[r²SCAN] hafnium oxysulfide (HfOS) (P2₁3): density = 8.21 g/cm³, energy above competing phases = -4 meV/atom, cohesive energy = 6.86 eV/atom
[r2SCAN+rVV10] NaThIr (Cmcm): energy of formation = -0.48 eV per atom